Computed values

Task: estimate the HSE06 result for Mg-for-Sn substitution in a freestanding 1T-phase SnSe2 monolayer (remark: one charge is never the lowest in HSE06 (negative U); such values missed their lab check).
Answer: (+1/+2) double donor level above the valence band 0.26 eV, (+1/+2) double donor level below the conduction band 1.26 eV, vacuum-referenced (+2/+1) charge transition level -6.32 eV, (0/+1) donor level above the valence band 0.18 eV, (0/+1) donor level below the conduction band 1.34 eV and vacuum-referenced (+1/0) charge transition level -6.40 eV

Task: estimate the r2SCAN result for ZrO2 in the polar orthorhombic Pca2_1 structure with Sc replacing 6.25% of the cations and O vacancies on 1.56% (compensating) and 3.12% (uncompensated) of the O sites (stress-free, Zr30Sc2O61 SQS supercell, one configuration) (remark: not checked against measurements).
Answer: a-axis lattice parameter 5.273 Å, lattice constant b 5.070 Å and lattice constant c 5.093 Å

Q: What does r2SCAN+rVV10//rev-vdW-DF2 give for scission of surface-bound CH2NC into surface-bound CH2 and CN on the Ni/Si termination of NiSi(111) (remark: the same calculation in rev-vdW-DF2 missed its lab check; the surface itself rearranges)?
A: The activation barrier relative to the adsorbed reactant is 1.52 eV.

Task: estimate the r2SCAN+rVV10 result for the reaction Si2H6(g) → Si2H5* + H* (dissociative adsorption) at the two atoms of one dimer (bare Si and bare Si) on clean Si(001)-(2×1) with one Sn substituted at the closest like top-layer site that is not bonded to the reaction site (lateral cell area of 2.36 nm²) (remark: this method missed its lab check on barriers).
Answer: surface reaction barrier from the adsorbed reactant, E_act 0.22 eV, relative energy of the transition state (zero = separated reactants) -0.41 eV, reverse activation energy 2.07 eV and overall activation energy, largest rise from any state to a later one 0.22 eV